Computed values

Q: What does r²SCAN give for triclinic In₂RuO₅ (space group P1, No. 1)?
A: The largest atomic moment is 0.98 μB and the magnetisation is 0.00 T.

Q: What does r2SCAN+U+rVV10 give for monoclinic CoInTeO₅ (space group P2₁, No. 4)?
A: The energy of formation is -1.42 eV/atom.

Q: What does r2SCAN+rVV10 give for Cd3ZnTe4 (space group P-43m)?
A: The energy of formation is -0.51 eV/atom.

Q: What does r²SCAN give for Sm4EuNi3C (space group Pmmn)?
A: The energy of formation is -0.25 eV/atom.

Q: What does r²SCAN give for ZnCr4N3 (space group Cmcm)?
A: The volume is 10.3 Å³/atom.

Task: estimate the r2SCAN+rVV10 result for triclinic NbAsS₅ (space group P-1, No. 2).
Answer: volume 22.8 Å³/atom

Task: estimate the r²SCAN result for monoclinic La₂WO₅ (space group C2/m, No. 12).
Answer: volume 15.3 Å³/atom

Task: estimate the r²SCAN result for monoclinic BaMgWO₅ (space group P2₁/c, No. 14).
Answer: energy of formation -2.80 eV/atom

Q: What does r²SCAN give for trigonal TiZnSn₆ (space group P-3, No. 147) (remark: the magnetic order is undecided)?
A: The largest atomic moment is 1.41 μB, the magnetisation is 0.05 T, the size of the spin polarisation at Fermi level is 41 % and the lead of parallel spins over the best other order is 0.0 meV per magnetic atom.

Q: What does r2SCAN+rVV10 give for orthorhombic HgBH₃Te (space group Pnma, No. 62)?
A: The net moment is 0.00 μB/atom.

Q: What does r²SCAN give for MgBe2AlP3 (space group P63)?
A: The density is 2.38 g/cm³ and the cohesive energy is 3.82 eV/atom.

Q: What does revTPSS give for tetragonal Hf₂TaFe₈Al (space group P-4m2, No. 115)?
A: The largest atomic moment is 1.84 μB, the magnetisation is 0.98 T, the size of the spin polarisation at Fermi level is 4 % and the lead of parallel spins over the best other order is 58 meV per magnetic atom.

Q: What does r²SCAN give for the (131) surface of Ta3CoB3 (space group Cmcm)?
A: The work function is 4.36 eV.

Task: estimate the r2SCAN+rVV10 result for triclinic P₂O₂Te (space group P1, No. 1).
Answer: volume 19.1 Å³/atom

Q: What does HSE give for orthorhombic Rb₆MgGe₈ (space group Fmm2, No. 42)?
A: The energy of formation is -0.20 eV/atom.

Task: estimate the r²SCAN result for orthorhombic Cs₂PtHg (space group Cmcm, No. 63).
Answer: density 7.49 g/cm³, cohesive energy 2.04 eV/atom and states at Fermi level 0.197 per eV per atom